{"compound": "CsScSSe", "space_group": "R3m", "method": "r²SCAN", "calculated energy band gap [eV]": 1.75}
{"compound": "InPO", "space_group": "C2/m", "method": "r2SCAN+D3(BJ)", "mean distance between the oxygen site and the 3 closest atoms [Å]": 2.123}